Simulation summary

Compound  Space group  Method  Result
tetragonal ZnCu4Ni4  I4/mmm  r2SCAN  resistivity–mean free path product along the worst axis 14.8 ×10⁻¹⁶ Ω m²
tetragonal Zn4Pt3MgLa2  P-4m2  r2SCAN  D(E_F) 0.51 per eV per atom
hexagonal MnCaOS  P63mc  r2SCAN  mean Bader charge on calcium atoms 1.56 e; mean Bader charge on manganese atoms 1.23 e; mean Bader charge on oxygen atoms -1.44 e; mean Bader charge on sulfur atoms -1.35 e
monoclinic Sn2RhCa8  C2/m  r2SCAN  stiffness matrix element C44 24.9 GPa; stiffness matrix element C55 13.3 GPa; stiffness matrix element C66 28.2 GPa; stiffness matrix element C15 -5.1 GPa; stiffness matrix element C25 2.9 GPa; stiffness matrix element C35 -5.3 GPa
tetragonal Sn2Cu2Y  P4/nmm  r2SCAN  mean ε2 over 800–2500 nm (interband only, no Drude term) 24
NbMoS3  P21/m  r2SCAN  ε′(633 nm) 9.8; imaginary part of the dielectric function at 633 nm 11
La3Co4Si4  I-43m  r2SCAN  EFG tensor eigenvalue V_zz for La -30.9 ×10²¹ V/m²; lanthanum electric field gradient (EFG) asymmetry parameter 0.00; magnitude of e²qQ/h at the La site 154 MHz; frequency of the uppermost La NQR line 32.9 MHz; EFG tensor eigenvalue V_zz for Co 1.31 ×10²¹ V/m²; cobalt electric field gradient (EFG) asymmetry parameter 0.00
Tutton's salt Cs2Ni(SO4)2·6H2O  -  HSE06  calculated lowest direct bandgap 6.48 eV
CsInSiO4  Imm2  r2SCAN shifted to the HSE06 gap  optical absorption edge at 1 μm⁻¹ (direct transitions only) 4.82 eV; calculated offset of the absorption onset above the band gap 0.37 eV; optical absorption edge at 10 μm⁻¹ (direct transitions only) 5.53 eV; direct optical absorption coefficient α at λ = 589 nm 0.00 per μm; ideal solar cell efficiency for a 0.5 μm thick absorber with direct absorption only 0.0 %
orthorhombic PdZr3Sb7  Pnma  r2SCAN  shortest Pd–Sb bond length 2.69 Å; shortest Zr–Sb bond length 2.98 Å
Ag5Te2Se2  C2/m  r2SCAN+rVV10  bandgap calculated with spin–orbit coupling (SOC) 0.00 eV
LaAu2Sb  Pmmn  r2SCAN  intensity reflection coefficient at 450 nm 44 %; intensity reflection coefficient at 550 nm 51 %; intensity reflection coefficient at 633 nm 54 %; intensity reflection coefficient at 650 nm 56 %
rhombohedral Hf4N3  R3m  r2SCAN  normalized volume derivative of the magnetic moment, (V/M)(dM/dV) -0.32; hydrostatic bulk modulus 226 GPa
rhombohedral Ga12Zn7Mg  R-3  r2SCAN  L* 94; a* value 0.00; CIELAB yellow-blue coordinate b* 0.00; C* 0.00
trigonal CeAgTlBr6  P-31c  HSE06  calculated VBM–CBM gap 1.5 eV
LaAu2Ge2  P4/nmm  r2SCAN  La 5d contribution to N(E_F) in states per eV per La atom 0.45; La 4f contribution to N(E_F) in states per eV per La atom 0.093; Au 5d contribution to N(E_F) in states per eV per Au atom 0.097; Ge 4s contribution to N(E_F) in states per eV per Ge atom 0.038; Ge 4p contribution to N(E_F) in states per eV per Ge atom 0.29